| crystal | system | theory | remark | log10 of the defect's diffusivity in cm²/s (charge +1, at 100 °C) | log10 of the defect's diffusivity in cm²/s (charge +1, at 200 °C) | log10 of the defect's diffusivity in cm²/s (charge +1, at 300 °C) | log10 of the defect's diffusivity in cm²/s (charge +1, at 400 °C) |
|---|---|---|---|---|---|---|---|
| H interstitial in amorphous InGaZnO4 (cooling rate 3 K/ps) | independent structural model 6 with 168 atoms | DD-PBE0 + transition-state theory with r2SCAN prefactors | a learned potential made the glass; the activation energy is too high, to judge by measurements | -19.5 | -15.7 | -13.2 | -11.5 |